DFT results

With r²SCAN ΔSCF, we obtain for an O atom (neighbours Ga at 1.83 Å (which has 5 O), Zn at 2.03 Å (4 O), In at 2.14 Å (6 O), In at 2.25 Å (5 O); 3.19 Å from the defect) at an O vacancy (charge 0; the missing O was bonded to 2 In and 1 Ga; nearest metals Ga at 1.6 Å, In at 1.8 Å, In at 2.4 Å, Ga at 3.3 Å and Zn at 3.4 Å) in a-InGaZnO$_4$ model prepared by cooling at 3 K/ps (remark: not checked against measurements; a learned potential made the glass) a ΔE$_B$(O 1s) with respect to the pristine-film O average of -0.01 eV.